DFT results

Formula & Theory & Remark & Result & experiment \\
\hline
NaCl(100) on TeO₂(100) & r2SCAN+rVV10 with HSE06 band edges & - & valence band step from TeO₂ to NaCl -0.496 eV; conduction band step from TeO₂ to NaCl 2.06 eV & - \\
InSe(0001) (P6₃/mmc) on InS(010), lattice match 2 & r2SCAN+rVV10 with HSE06 band edges & - & valence band step from InS to InSe 1.10 eV; conduction band step from InS to InSe 0.336 eV & - \\
Ar(100) on NdOBr(001) & r2SCAN+rVV10 with HSE06 band edges & 4f levels left out & valence band step from NdOBr to Ar -3.25 eV; conduction band step from NdOBr to Ar 1.67 eV & - \\
P-6m2 InSe(0001) on Pnma YF3(101) & r2SCAN+rVV10 with HSE06 band edges & - & valence band step from YF₃ to InSe 4.94 eV; conduction band step from YF₃ to InSe -4.27 eV & - \\
Fm-3m LiF(100) on P4/nmm PrOI(001) & r2SCAN+rVV10 with HSE06 band edges & 4f levels left out & valence band step from PrOI to LiF -2.62 eV; conduction band step from PrOI to LiF 4.91 eV & - \\
NaF(100) on KCl(100), lattice match 2 & r2SCAN+rVV10 with HSE06 band edges & - & valence band step from KCl to NaF -1.06 eV; conduction band step from KCl to NaF 1.19 eV & - \\
In₂Si₂O₇(010) on PbTe(110) & r2SCAN+rVV10 with HSE06 band edges & - & valence band step from PbTe to In₂Si₂O₇ -3.29 eV; conduction band step from PbTe to In₂Si₂O₇ 1.10 eV & - \\
R3m MoS2(0001) on P63mc Al4SiC4(10-10) & r2SCAN+rVV10 with HSE06 band edges & - & valence band step from Al₄SiC₄ to MoS₂ 0.180 eV; conduction band step from Al₄SiC₄ to MoS₂ -0.342 eV & - \\
MgF₂(110) on CdF₂(110) & r2SCAN+rVV10 with HSE06 band edges & - & valence band step from CdF₂ to MgF₂ -0.650 eV; conduction band step from CdF₂ to MgF₂ 3.76 eV & - \\
BeSe(110) on Ba₂ZnO₃(001) & r2SCAN+rVV10 with HSE06 band edges & - & valence band step from Ba₂ZnO₃ to BeSe 1.15 eV; conduction band step from Ba₂ZnO₃ to BeSe 0.0146 eV & - \\
Si(100) on trigonal Si₃N₄(10-10), lattice match 2 & r2SCAN+rVV10 with HSE06 band edges & - & valence band step from Si₃N₄ to Si 2.23 eV; conduction band step from Si₃N₄ to Si -2.79 eV & the interface of Si with Si3N4 (amorphous): valence band offset 1.7 eV (in size, film, both layers hydrogenated amorphous, approximate, XPS), conduction band offset 2 eV (Si3N4's edge is the higher, film, high-field injection and XPS) \\
Cu₂O(110) on K₂PdCl₄(201) & r2SCAN+rVV10 with HSE06 band edges & - & valence band step from K₂PdCl₄ to Cu₂O 1.64 eV; conduction band step from K₂PdCl₄ to Cu₂O 0.540 eV & - \\
NaInSe₂(10-11) on RbTmS₂(0001) & r2SCAN+rVV10 with HSE06 band edges & 4f levels left out & valence band step from RbTmS₂ to NaInSe₂ -0.806 eV; conduction band step from RbTmS₂ to NaInSe₂ -2.21 eV & - \\
CaZnF₄(001) on Si(110), lattice match 3 & r2SCAN+rVV10 with HSE06 band edges & - & valence band step from Si to CaZnF₄ -4.63 eV; conduction band step from Si to CaZnF₄ 2.08 eV & - \\
trigonal GeO₂(10-10) on Si(110) & r2SCAN+rVV10 with HSE06 band edges & - & valence band step from Si to GeO₂ -3.70 eV; conduction band step from Si to GeO₂ 0.616 eV & - \\
Fm-3m NaBr(110) on I-42d CdSnAs2(110), fit 2 & r2SCAN+rVV10 with HSE06 band edges & - & valence band step from CdSnAs₂ to NaBr -2.74 eV; conduction band step from CdSnAs₂ to NaBr 2.40 eV & - \\
tetragonal GeO₂(110) on AlInP₂(100) [zincblende (110)] & r2SCAN+rVV10 with HSE06 band edges & - & valence band step from AlInP₂ to GeO₂ -2.30 eV; conduction band step from AlInP₂ to GeO₂ -0.741 eV & - \\
CdF₂(111) on BiO₂(001), lattice match 2 & r2SCAN+rVV10 with HSE06 band edges & - & valence band step from BiO₂ to CdF₂ -1.65 eV; conduction band step from BiO₂ to CdF₂ 1.26 eV & - \\
K₂Se(110) on Ba₂TiO₄(10-1) & r2SCAN+rVV10 with HSE06 band edges & - & valence band step from Ba₂TiO₄ to K₂Se 1.63 eV; conduction band step from Ba₂TiO₄ to K₂Se -1.18 eV & - \\
MgO(100) on SrO(100) & r2SCAN+rVV10 with HSE06 band edges & - & valence band step from SrO to MgO -0.550 eV; conduction band step from SrO to MgO 1.37 eV & - \\
SnSe₂(0001) on InS(010) & r2SCAN+rVV10 with HSE06 band edges & - & valence band step from InS to SnSe₂ 0.345 eV; conduction band step from InS to SnSe₂ -0.274 eV & - \\
K₂Te(110) on Ca₃BiN(110) & r2SCAN+rVV10 with HSE06 band edges & - & valence band step from Ca₃BiN to K₂Te -2.70 eV; conduction band step from Ca₃BiN to K₂Te -0.623 eV & - \\
Pnma Ca2GeO4(100) on Pmc21 InGaN2(110) [wurtzite (10-10)] & r2SCAN+rVV10 with HSE06 band edges & - & valence band step from InGaN₂ to Ca₂GeO₄ -1.98 eV; conduction band step from InGaN₂ to Ca₂GeO₄ 1.87 eV & - \\
P-4m2 HgCdTe2(100) [zincblende (110)] on I-42d ZnSnAs2(110) & r2SCAN+rVV10 with HSE06 band edges & - & valence band step from ZnSnAs₂ to HgCdTe₂ -0.357 eV; conduction band step from ZnSnAs₂ to HgCdTe₂ -0.568 eV & - \\